Formula, System, Method, Result
β-SiC, "substitutional rhodium impurity at the silicon site, 3C polytype, q = 0, S = 1/2, near-C3v symmetry", r2SCAN on HSE06 geometries, total net spin on carbon atoms 0.43 electrons; total net spin on rhodium atoms 0.25 electrons; total net spin on silicon atoms 0.32 electrons
cubic diamond (C), "complex formed by a substitutional germanium impurity and a substitutional magnesium impurity, Q = +1, S = 1/2, point group ~Cs", PBEsol on HSE06 geometries, total net spin on carbon atoms 0.97 electrons; total net spin on germanium atoms 0.01 electrons; total net spin on magnesium atoms 0.03 electrons